gaseous IrH2F, name: fluorodihydridoiridium
functional: ωB97M-V//ωB97X-D3(BJ)
remark: not checked against measurements
VIE: 9.60 eV
adiabatic ionisation potential (AIP): 9.48 eV
EA_vert: 0.94 eV
adiabatic electron affinity: 2.27 eV
VDE of the anion: 2.48 eV